| Formula | Symmetry | Theory | Near-Fermi-level density of states (DOS, window half-width ≈ 0.4 eV) [states/eV per atom] |
|---|---|---|---|
| InSb3Al4N8 | R3m | r²SCAN | 0.233 |